Computed values

* tetragonal CaAuBi2(100) surface (I4/mmm), slab thickness = 4.7 Å: r2SCAN density of electronic states g(E) within roughly 0.2 eV on either side of the Fermi level 0.316 states/eV per atom